formula  system  functional  remark  result
Si(110), with one H on each top Si atom  etch step (*Si)(*SiH)SiCl2 + HCl(g) → (*Si)SiCl3 + *SiH2 (HCl breaking the Si-Si chain bond; once the site has reacted with 1 HCl), 1.25 nm² cell  transition-state theory on HSE06-D3(BJ)//r2SCAN+rVV10 with a CCSD(T) cluster correction  r2SCAN+rVV10 missed its lab check on barriers  log10 of the elementary-step rate per free surface site in s⁻¹ from the gas at p = 1 Torr and T = 25 °C -27.0; log10 of the elementary-step rate per free surface site in s⁻¹ from the gas at p = 1 Torr and T = 250 °C -14.3; log10 of the elementary-step rate per free surface site in s⁻¹ from the gas at p = 1 Torr and T = 600 °C -7.4; log10 k (k in s⁻¹, reaction from the adsorbed state, 25 °C) -20.4; log10 k (k in s⁻¹, reaction from the adsorbed state, 250 °C) -6.7
OH-terminated α-cristobalite SiO₂(101), 4.9 single SiOH/nm²  reaction O-SiMe2(NMe2)* + NH2 → O-SiMe2(NMeCH2)* + NH3 (hydrogen abstraction by a radical; following O-H* + SiMe2(NMe2)2 → O-SiMe2(NMe2)* + HNMe2; the grafted Si is bonded to one O of the surface), 1.63 nm² cell  transition-state theory on rev-vdW-DF2//r2SCAN+rVV10  not checked against measurements; depends on whether the radical takes a hydrogen bond  common logarithm of the barrier-crossing frequency per free site, in s⁻¹, from the gas at 1 Torr and 400 °C 4.9